Calculated properties

| crystal | case | method | remark | common logarithm of the net per-site reaction rate in s⁻¹ at 150 °C, competition from other reactions ignored | common logarithm of the net per-site reaction rate in s⁻¹ at 250 °C, competition from other reactions ignored | common logarithm of the net per-site reaction rate in s⁻¹ at 350 °C, competition from other reactions ignored | common logarithm of the net per-site reaction rate in s⁻¹ at 450 °C, competition from other reactions ignored |
|---|---|---|---|---|---|---|---|
| chlorinated (1̄11) surface of monoclinic HfO₂ with terminal and bridging Cl coverages of 2.3 and 6.9 nm⁻², respectively | reaction Cl* + Hf(MeCp)2Me(OMe) → OMe* + Hf(MeCp)2MeCl (Hf(MeCp)2Me(OMe) = methoxo(methyl)bis(methylcyclopentadienyl)hafnium), at a gas pressure of 10 Pa, in a 1.31 nm² simulation cell | transition-state theory on HSE06-D3(BJ)//r2SCAN+rVV10 | r2SCAN+rVV10 missed its lab check on sticking probabilities; includes the strain of a crowded layer; with estimated vibrations | -18.1 | -15.5 | -13.6 | -12.3 |